1. c-BN, substitutional vanadium impurity at the boron site, charge 0, spin 1, about Td symmetry, nucleus: V with 4 N at 1.83 Å, part of the defect and with the most spin: DD-PBE0 on HSE06 geometries net spin on the atom (in its Voronoi cell) 1.787 electrons
2. monoclinic HfO2 (P21/c), Si on Hf's site next to Zr on Hf's site, charge -1, C1 symmetry, local vibrational mode: the highest of 2, mainly a stretch of O-Si: r²SCAN (remark: its lab check passed, but had no case like this) isotope shift of the harmonic wavenumber (³⁰Si in place of ²⁸Si at the defect's Si) -4.1 cm-1, isotope shift of the harmonic wavenumber (¹⁸O in place of ¹⁶O at an O 1.67 Å from the defect's Si) -34.0 cm-1
3. one Ti adatom at the A step of Mg(0001), the step with a square microfacet: transition-state theory on RPBE with r²SCAN+rVV10's prefactor (remark: the same calculation in r2SCAN+rVV10 missed its lab check on barriers; the adatom is metastable, as it's lower once it enters or rearranges the surface; only a scale, as the barrier is under 3 kT) rate per path of hopping on the terrace (25 °C) 1.5e+11 s⁻¹, rate per path of hopping on the terrace (100 °C) 2.4e+11 s⁻¹, rate per path of hopping on the terrace (250 °C) 4.4e+11 s⁻¹, rate per path of hopping on the terrace (400 °C) 6.1e+11 s⁻¹
4. Hf-site Ga near the a-HfO2/a-InGaZnO4 interface, 5.9 Å into the amorphous HfO2 from interface 2, at a site bonded to 7 O: HSE06 (remark: one site in one model) net spin moment (charge state 0) 1 μB, length of the Ga atom's shortest bond, to O (charge state 0) 1.854 Å, intrinsic atomic orbital (IAO) charge of the Ga atom (charge state 0) 1.05 e, largest Hirshfeld spin of one atom, on O (charge state 0) 0.57 μB
5. Br-terminated Ge(111) (one Br per surface Ge atom), etch step Br2(g) → Br (on a further Br) + Br (on the site's neighbour Br and a further Br), with none of the surface's bonds parted (the first reaction of Br2 near the Ge-Ge back bond of (*Ge)3GeBr), 1.25 nm² cell: transition-state theory on rev-vdW-DF2//r²SCAN+rVV10 (remark: r2SCAN+rVV10 missed its lab check on barriers; a lower path may exist; another bond may react more easily) log10 of the rate of crossing the barrier in s⁻¹ (from the gas at 1 Torr, per free site, 25 °C) -24.1, log10 of the rate of crossing the barrier in s⁻¹ (from the gas at 1 Torr, per free site, 250 °C) -12.9, log10 of the rate of crossing the barrier in s⁻¹ (from the gas at 1 Torr, per free site, 600 °C) -6.8, log10 of the rate constant of crossing the barrier in s⁻¹ (from the adsorbed state, 25 °C) -17.4, log10 of the rate constant of crossing the barrier in s⁻¹ (from the adsorbed state, 250 °C) -4.8, log10 of the rate constant of crossing the barrier in s⁻¹ (from the adsorbed state, 600 °C) 1.9
6. the reaction AlH3(N(CH3)3)* → AlH2(N(CH3)3)* + H* on Al-terminated Al3Ti(110) precovered with 3.6 N(CH3)2 per nm², 1.4 nm² cell: harmonic transition-state theory on r²SCAN+rVV10//rev-vdW-DF2 (remark: the same calculation in rev-vdW-DF2 missed its lab check on clean surfaces' barriers; an adsorbed state may be short-lived; it may split as it lands; the layer rearranges into a higher form than its reference, and a lower one may exist; may be too fast, as any rise to the separated fragments isn't counted) log10 of the forward rate constant in s⁻¹ (200 °C) 9.1, log10 of the forward rate constant in s⁻¹ (300 °C) 9.5, log10 of the forward rate constant in s⁻¹ (400 °C) 9.8
7. Si40O70 model of amorphous SiOₓ with x = 1.75, reaction Si-O + HCl → Si-Cl + H-O of one molecule with one Si-O bond, at one 1.65 Å bond picked for a low transition state, with the attacked Si bonded to 3 O and 1 Si, and the leaving O to 2 Si at an angle of 135° to the bond, at the transition state: r²SCAN+rVV10 (remark: the glass is a bond-switching model) Bader charge of the attacked Si 2.28 e, Bader charge of the leaving O -1.47 e, Bader charge of the molecule's Cl -0.73 e, Bader charge of the transferred H 0.65 e
8. the reaction Ti(CH3)Cl3* + Si* → Ti(CH3)Cl2* + SiCl* on Si/Ti-terminated C54-TiSi2(131) (axes a < b < c): rev-vdW-DF2 (remark: this method puts whole depositions too far uphill) reaction energy (each species adsorbed separately) 0.14 eV
9. prereactive complex in the gas-phase abstraction reaction of IrH(PF3)4 with CH3 forming Ir(PF3)4 and CH4, doublet: PW6B95-D3(BJ)//ωB97X-D3(BJ) (remark: not checked against measurements; strong spin-orbit coupling is left out) enthalpy at 298 K relative to the separated reactants -5.2 kJ/mol
10. LaAlO3 (amorphous), one Ar atom, at one cell's bottleneck, in a ring of 5 Al and 5 O atoms, centred 1.63 Å from the nearest atom of the undisturbed glass, closest contact Ar to O 2.51 Å, at the transition state: r²SCAN+rVV10 (remark: a learned potential made the glass; bonds of the glass change; one of the path's saddles is unconfirmed, so the barrier may be too low) harmonic wavenumber of the guest with the glass held still (highest mode) 300 cm-1, harmonic wavenumber of the guest with the glass held still (2nd highest mode) 280 cm-1
11. a-InGaO (In:Ga = 1:1), O atom (bonded to 3 In and 1 Ga; 3.74 Å from the defect) at an O vacancy (charge 0; the missing O was bonded to 3 In and 1 Ga; nearest metals Ga at 1.6 Å, In at 2.1 Å, In at 2.6 Å, In at 2.6 Å and Ga at 3.6 Å): r²SCAN (remark: not checked against measurements; a learned potential made the glass; with the core hole its sign may differ) initial-state O 1s binding-energy shift (relative to its element's mean in the defect-free film) 0.10 eV, initial-state O 1s binding-energy shift (relative to the same atom without the defect) 0.06 eV
12. N2 adsorbed on the MeCp-precovered Ir(111) surface (1.9 MeCp/nm²), 1.61 nm² cell: r²SCAN+rVV10//rev-vdW-DF2 (remark: the same calculation in rev-vdW-DF2 missed its lab check on clean surfaces; the clean surface's cell may differ in width) change in adsorption energy from the clean surface (positive if weaker) 0.07 eV
13. exchange reaction TaH3Br2(g) + AlH3(g) → TaH4Br(g) + AlH2Br(g): PBE0-D3(BJ)//ωB97X-D3(BJ) (remark: not checked against measurements) reaction enthalpy at 298 K 45.5 kJ/mol
14. 4H-SiC, substitutional manganese impurity at the silicon site, 4H polytype, quasi-cubic (k) Si site, charge -1, 4 unpaired electrons, no free-carrier scattering, 1e20 defects/cm³: PBEsol (partly with r²SCAN force constants) + T-matrix and Boltzmann transport (remark: the same calculation in r2SCAN missed its lab check on dopants that give free carriers; the defect's scattering is probably a little low; leaves out scattering by the defect's spin or reorientation; rough, as its electronic state depends on the k-points; rough, as an atom is too loosely held to be harmonic; sensitive to a small gap between the defect's levels) mean phonon-defect scattering rate (2 THz) 38 ns⁻¹, mean phonon-defect scattering rate (3 THz) 33 ns⁻¹, mean phonon-defect scattering rate (4 THz) 46 ns⁻¹, mean phonon-defect scattering rate (6 THz) 200 ns⁻¹, mean phonon-defect scattering rate (8 THz) 170 ns⁻¹, mean phonon-defect scattering rate (12 THz) 130 ns⁻¹
15. Si4O5N2 on Si(001), Si dangling bond (backed by three Si, a model of the Pb1 centre) near the interface, 1.0 Å into the Si from interface 2, total charge 0, reaction: Si-F → bare Si + F in a nearby bond: r²SCAN + transition-state theory with a kT/h prefactor (remark: one path at one site in one model; the bonds that change differ from those named; may include a change elsewhere in the stack; not checked against measurements) log10 of the forward rate per second (at 125 °C) -17.6, log10 of the forward rate per second (at 400 °C) -4.9
16. amorphous indium gallium zinc oxide with an atomic ratio of In:Ga:Zn = 1:2:1, In atom (neighbours O at 2.08, 2.20, 2.23 and 2.31 Å; nearest metal Ga at 2.91 Å; 1.47 Å from the defect) with the most spin in its sphere at an O vacancy with one H 3.8 Å away (charge 0; as H on metal; the missing O was bonded to 1 In and 2 Ga; the metals nearest to the vacant site are In at 1.5 Å, Ga at 1.8 Å, Zn at 2.3 Å, Ga at 2.8 Å and Zn at 3.7 Å): r²SCAN (remark: a learned potential made the glass; this form is never the stable one in HSE06) net s spin on the atom (in its PAW sphere) 0.098 electrons, net p spin on the atom (in its PAW sphere) 0.074 electrons, net d spin on the atom (in its PAW sphere) 0.007 electrons
17. α-Al2O3 (R-3c), interstitial Cu, net spin 1 μB at charge 0 and 0 μB at charge -1, in a metastable form at charge 0: DD-r²SCAN (remark: one charge is never the lowest (negative U); one vibration describes it poorly; such barriers missed their lab check, and real ones can be far lower) Marcus capture barrier (electron capture at charge 0) 0.00 eV
18. the gas-phase ligand exchange MoI4 + BCl3 → MoClI3 + BCl2I: ωB97X-D3(BJ) transition-state entropy at 298 K and 1 bar (relative to the separated reactants, triplet path, step 2 of 2) -160.6 J/(mol K), zero-point contribution to the transition-state enthalpy (relative to the separated reactants, triplet path, step 2 of 2) 0.0 kJ/mol
19. InF3(01-12), ligand transfer F* + SnCl4 → Cl* + SnFCl3, which hands Cl to a top In atom (originally bonded to 6 F), 1.17 nm² cell: r²SCAN+rVV10 (remark: the saddle may be that of another motion) zero-point correction to the activation barrier (from the adsorbed state) -0.04 eV, zero-point correction to the transition-state energy (relative to the separated reactants) 0.01 eV
20. bare Pt(111), C atom (in C12H9Co2O6; bonded to C and 2 Co, and to Pt of the surface) of reacted dicobalt hexacarbonyl tert-butylacetylene (split into C12H9Co2O6 (on Pt) and H (on Pt)), coverage 0.94 per nm²: PBEsol ΔSCF on r²SCAN+rVV10 geometries (remark: its lab check passed, but had no case like this; other products may be lower) core-level C 1s binding energy (from the Fermi level, calibrated to one measured line) 283.67 eV
21. gaseous Re(OMe), name: methoxorhenium: binary-encounter-Bethe (BEB) theory on G0W0 levels//ωB97X-D3(BJ) (remark: not checked against measurements) electron-impact ionization rate coefficient (Maxwellian electrons, kT = 2 eV) 1.2e-15 m³/s, electron-impact ionization rate coefficient (Maxwellian electrons, kT = 3 eV) 6.1e-15 m³/s, electron-impact ionization rate coefficient (Maxwellian electrons, kT = 5 eV) 2.7e-14 m³/s, electron-impact ionization rate coefficient (Maxwellian electrons, kT = 10 eV) 1.1e-13 m³/s
22. 2H-phase MoTe2 (P63/mmc) with 2.08% Br-for-Te substitution (dopant concentration 5.4×10²⁰ cm⁻³), bulk layered crystal, periodic array of neutral dopants, at the undoped r2SCAN+rVV10 lattice, site symmetry m, no spin-orbit coupling: TASK on r²SCAN+rVV10 geometries (remark: not checked against measurements; another form is close in energy, and other methods may prefer it; other states lie between the host-like edges) calculated change in the band gap on doping (between the host-like band edges) 0.003 eV
23. CH3CH(CH3)N* → CH3C(CH3)N* + H* step on the (001) face of Al/Cu-terminated η2-CuAl, indexed with b < c < a: rev-vdW-DF2 (remark: not checked against measurements) reaction energy (each species adsorbed separately) -0.22 eV
24. thermal ALD of NiAl on Al-terminated NiAl(100) from NiCp(NO), then Al(CH3)3, then H2, doses: 10 Pa for 2 s then 100 Pa for 10 s then 100 Pa for 10 s, with 5 s purges: a mean-field microkinetic model on RPBE//rev-vdW-DF2 (worse than guessing on published processes) (remark: this model missed its lab check; growth from the precursor alone may be false; the precursor already loosens a ligand as it lands; the model has no sink for the precursor's carbon, so any that stays limits growth; saturation is unsure, as dense layers rebuild the surface; no growth of NiAl, with solid AlN favoured; that may be false, as this functional puts deposition too far uphill) net Al growth per cycle (100 °C) 0.00 atoms/nm², net Ni growth per cycle (100 °C) 0.00 atoms/nm²